DFT results

Formula  System  Method  Remark  Change in the mean binding-energy difference O 1s less In 3d (relative to crystalline In2O3) [eV]  Change in the mean binding-energy difference O 1s less Ga 2p (relative to crystalline β-Ga2O3) [eV]  Change in the mean binding-energy difference O 1s less Zn 2p (relative to crystalline ZnO) [eV]
InGaZnO₄ in a low-density amorphous state at 4.75 g/cm³  melt-quench model no. 3, without defects  HSE06 ΔSCF on r2SCAN geometries  such values missed their lab check; a learned potential made the glass  0.09  -0.29  -0.36